Computed values

compound  case  theory  remark  stable charge across the gap of bixbyite In2O3 [e]
O vacancy decorated with 2 H atoms close to the a-Al2O3/bixbyite-In2O3(001) interface  at a depth of 0.1 Å in amorphous Al2O3 from interface 1  HSE06  one site in one model; shallow levels aren't counted; the passivant doesn't stay bonded at the defect; the defect moves or rebonds away from this site; includes a wider rearrangement of the stack  4